LDA (VWN) predicts that CrB-type YGe has a density of electronic states g(E) within roughly 0.2 eV on either side of the Fermi level of 0.513 states/eV per atom and an average band velocity magnitude at E_F of 4.628 10⁵ m/s. PBEsol+DMFT predicts that CrCu2 in I4/mmm, No. 139 (lattice fixed to that of CrAu2) has a calculated band gap E_g of 0.00 eV.